Simulation summary

| Crystal | Symmetry | Case | Functional | Remark | Surface energy γ [J/m²] |
|---|---|---|---|---|---|
| trigonal In₂Rh₃Mg | P3̄m1, trigonal | (101̄0) surface plane, slab thickness = 11.6 Å | GGA-PBEsol | - | 2.00 |
| hexagonal GaPtCa | P6̄m2, hexagonal | (112̄0) surface plane, slab thickness = 6.4 Å | HSE06 hybrid DFT | doubtful: it includes the strain energy of another functional's geometry | 1.08 |
| tetragonal AlAg | P4/mmm, tetragonal | (100) surface plane, slab thickness = 12.8 Å | SOGGA | doubtful: it includes the strain energy of another functional's geometry | 1.22 |
| CsNiBr3 | P63/mmc | (11-20) surface, 14.8 Å film | r2SCAN+rVV10 | doubtful: it includes the strain energy of another functional's geometry | 0.25 |
| DyCo2Si2 | I4/mmm | (100) surface, 3.8 Å film | r2SCAN meta-GGA | doubtful: the cell isn't fully relaxed | 2.15 |
| orthorhombic HfInAgS₃ | Cmcm, orthorhombic | (110) surface plane, slab thickness = 7.0 Å | MACE-MPA-0 (machine-learned potential) | - | 0.42 |
| cubic FeAgCs₂Cl₆ | - | (110) surface plane, slab thickness = 10.7 Å | AM05 | not the ground state; doubtful: it includes the strain energy of another functional's geometry | 0.19 |
| hexagonal InAuHf | P6̄m2, hexagonal | (112̄0) surface plane, slab thickness = 11.7 Å | MACE-MPA-0 (machine-learned potential) | - | 1.07 |
| monoclinic InCoTi₂ | C2/m, monoclinic | (100) surface plane, slab thickness = 12.3 Å | PET-OMat-S (machine-learned potential) | - | 1.49 |
| tetragonal Ni₂RhFe | I4/mmm, tetragonal | (100) surface plane, slab thickness = 3.6 Å | GGA-PBEsol | - | 2.59 |
| monoclinic TiZrSb₂ | P2₁, monoclinic | (100) surface plane, slab thickness = 11.0 Å | HSE06 hybrid DFT | doubtful: it includes the strain energy of another functional's geometry | 1.18 |
| YNi2Cu | R-3m | (11-20) surface, 6.1 Å film | GGA-PBEsol | - | 1.80 |
| cubic W₃Ti | Fm3̄m, cubic | (110) surface plane, slab thickness = 11.1 Å | r2SCAN+SOC | doubtful: it includes the strain energy of another functional's geometry | 3.06 |
| orthorhombic Zn₂MgSe₂Te | Imm2, orthorhombic | (100) surface plane, slab thickness = 4.1 Å | PET-OMat-S (machine-learned potential) | - | 0.21 |
| tetragonal ZnAg₂Sc | P4mm, tetragonal | (110) surface plane, slab thickness = 7.0 Å | r2SCAN+D3(BJ) | - | 1.36 |
| tetragonal CrNb₄N₅ | I4/m, tetragonal | (001) surface plane, slab thickness = 4.3 Å | MACE-MPA-0 (machine-learned potential) | - | 1.29 |
| Pb5SSe2Te2 | C2/m | (010) surface, 4.4 Å film | GGA-PBEsol | - | 0.26 |
| AcGaF6 | R-3m | (11-20) surface, 10.7 Å film | GGA-PBEsol | - | 0.32 |
| tetragonal NbTaC₂ | I4₁/amd, tetragonal | (001) surface plane, slab thickness = 8.9 Å | r2SCAN meta-GGA | - | 1.60 |
| tetragonal SnIn₂Ag₂ | P4/mbm, tetragonal | (100) surface plane, slab thickness = 4.1 Å | MACE-MPA-0 (machine-learned potential) | - | 0.55 |
| tetragonal PtFe₂ | I4₁/amd, tetragonal | (001) surface plane, slab thickness = 5.6 Å | MEAM (force field) | - | 2.82 |
| trigonal Mn₂SrF₆ | P3̄1m, trigonal | (101̄1) surface plane, slab thickness = 3.5 Å | optB88-vdW | doubtful: it includes the strain energy of another functional's geometry | 0.66 |
| orthorhombic PdHfSb | Pnma, orthorhombic | (010) surface plane, slab thickness = 4.4 Å | r2SCAN meta-GGA | - | 0.91 |
| tetragonal CoRhScSi₂ | I4̄m2, tetragonal | (100) surface plane, slab thickness = 3.8 Å | r2SCAN meta-GGA | - | 2.13 |
| MgIn2 | P-62m | (10-10) surface, 14.5 Å film | r2SCAN meta-GGA | - | 0.50 |
| tetragonal Ag₃La₅ | P4/mmm, tetragonal | (110) surface plane, slab thickness = 5.3 Å | r2SCAN meta-GGA | - | 0.78 |
| rhombohedral MoGeO₂ | R3̄m, rhombohedral | (112̄0) surface plane, slab thickness = 4.2 Å | PET-MAD-S 1.6 (machine-learned potential) | - | 1.27 |
| orthorhombic Ti₂ZrGeO₈ | Cmm2, orthorhombic | (010) surface plane, slab thickness = 9.9 Å | DFT-LDA | doubtful: it includes the strain energy of another functional's geometry | 1.17 |
| Ni8Te | I4/mmm | (001) surface, 3.6 Å film | SevenNet-0 (machine-learned potential) | - | 1.68 |
| YScIn2N4 | I-4m2 | (100) surface, 7.1 Å film | vdW-DF3-opt1 | doubtful: it includes the strain energy of another functional's geometry | 1.12 |
| tetragonal KCsS | P4/nmm, tetragonal | (100) surface plane, slab thickness = 10.1 Å | HSE06 hybrid DFT | - | 0.21 |
| monoclinic AgAs₂ | P2₁/c, monoclinic | (001) surface plane, slab thickness = 11.6 Å | sX-LDA | doubtful: it includes the strain energy of another functional's geometry | 0.95 |